{"compound": "NbFeNiGa", "space_group": "I-4m2, #119", "system": "neutral point defect V(Ni), calculated in a cell of 32 atoms", "method": "DFT (PBEsol)", "density of states within about 0.4 eV of the Fermi energy [states/eV per atom]": 0.677}